Cs1 O2 Ti1 [P1] by HSE06 → max. atomic moment 0.76 Bohr magnetons, magnetization 0.00 T